compound & method & remark & E_f(V_Au) [eV] & energy required to form an Au self-interstitial [eV] \\
\hline
Au self-diffusion along the Σ9 (221)[1-10] symmetric tilt grain boundary in fcc Au & DFT-r2SCAN & this method missed its lab check & 0.37 & 0.77 \\